Calculated properties

Q: What does HSE06 give for a (100)-oriented tetragonal ordered ZnSn0.5Si0.5As2 surface [#121] (5.7-Å-thick slab)?
A: The avg. NN distance r_NN is 2.440 Å, the z_max − z_min of the slab's atomic positions is 5.631 Å and the shortest nearest-neighbor distance is 2.400 Å.

Q: What does LDA give for monoclinic Ba2CuAu3P8 [#5] (remark: doubtful: it includes the strain energy of another functional's geometry)?
A: The enthalpy of mixing ΔH_mix from the Fddd end members BaAu2P4 and BaCu2P4 is 2.447 meV atom⁻¹.

Q: What does PBEsol give for tetragonal Na2ZnSiSe4 [#82]?
A: The a is 6.652 Å, the unit-cell parameter c is 9.089 Å, the ρ_calc is 3.760 g/cm³, the avg. NN distance r_NN is 2.459 Å and the shortest nearest-neighbor distance is 2.282 Å.

Q: What does r²SCAN give for a neutral Ca vacancy in CaIn5O8 [F-43m] (56-atom cell)?
A: The mean radial shift ⟨Δr⟩ of the defect's first neighbours (negative if inward) is 0.062 Å and the maximum displacement of a host atom from its unrelaxed position is 0.062 Å.